Relaxed structures from a DFT study of the gas-phase protolysis MoOF4 + CH3CH(CH3)OH → MoO(CH3CH(CH3)O)F3 + HF

They can include metastable forms and fragments. Learned potentials proposed many of the starting structures.

A free molecule (3 C, 3 F, 7 H, 1 Mo and 2 O atoms, singlet), relaxed in ωB97X-D3(BJ):
16
pbc="F F F"
Mo 0.222 0.177 2.056
C -1.209 0.34 -0.765
H -2.027 0.053 -0.087
H -1.629 0.437 -1.777
H -0.821 1.332 -0.477
C -0.097 -0.701 -0.758
H -0.505 -1.688 -1.033
C 1.078 -0.347 -1.657
H 0.739 -0.276 -2.702
H 1.51 0.62 -1.358
H 1.859 -1.118 -1.593
O 0.411 -0.874 0.583
F 1.271 1.467 1.202
F -1.423 -0.626 2.407
F -0.6 1.672 2.777
O 1.222 -0.467 3.184

The reactants' complex (3 C, 4 F, 8 H, 1 Mo and 2 O atoms, singlet), relaxed in ωB97X-D3(BJ):
18
pbc="F F F"
Mo -0.179 -1.214 2.212
F -0.878 0.479 2.448
F 0.451 -2.683 1.272
F 1.462 -0.404 1.91
F -1.887 -1.835 1.893
O 0.028 -1.706 3.759
C -1.008 1.276 -1.539
H -0.67 2.249 -1.93
H -1.181 0.606 -2.398
H -1.961 1.423 -1.011
C 0.038 0.695 -0.602
H 0.174 1.358 0.264
C 1.379 0.43 -1.268
H 2.09 -0.004 -0.551
H 1.802 1.369 -1.656
H 1.262 -0.261 -2.121
O -0.477 -0.532 -0.017
H -0.446 -1.248 -0.664
